Task: estimate the PET-OMAD-S (machine-learned potential) result for Pb5Si3 (Cm) (on the lattice of Sn5Si3) (remark: without LO-TO splitting).
Answer: top zone-centre optical mode 337 1/cm